## HfZr2Cu (P4/mmm, tetragonal), (110) surface plane, 4.4 Å thick
HISS results
work function φ: 4.04 eV

## Hf2AlSi2 (Immm), (100) surface, 7.7 Å film
hybrid DFT (HSE06) results
work function φ: 4.31 eV